Calculated properties

- Al₄As₃Sb (Cm), Cd substituting for Al (CdAl) (site 3 of 6), 1 in 24: GGA-PBEsol (remark: doubtful) substitution energy E_sub 1.02 eV
- In₂SbBi (P4̄m2), Al substituting for In (AlIn), 1 in 16: r²SCAN+D4 substitution energy E_sub 0.11 eV
- La₂Rh₂Pd₄B (P4/mmm), In substituting for Pd (InPd) (13-fold site), 1 in 16: HSE substitution energy E_sub 1.08 eV
- Ga₄Al₄As₅Sb₃ (P3m1), Sn substituting for Ga (SnGa) (site 2 of 4), 1 in 12: PET-OMat-S (machine-learned potential) substitution energy E_sub 0.73 eV
- Ca3SiO (Imma), P substituting for Si, 1 in 8: PET-OMAD-S+D3(BJ) (machine-learned potential) substitution energy E_sub -0.95 eV
- Mo₅Ge₃C (P6₃/mcm), Pb substituting for Mo (PbMo) (8-fold site), 1 in 20: HSE substitution energy E_sub 4.20 eV
- Ge₁₃Si (R3), Sn substituting for Ge (SnGe) (site 5 of 5), 1 in 52: r²SCAN+D3(BJ)-ATM substitution energy E_sub 0.31 eV
- Ag2ZnAlF7 (Imma), Hg substituting for Ag (8-fold site), 1 in 8: r²SCAN+D3(BJ)-ATM substitution energy E_sub 0.82 eV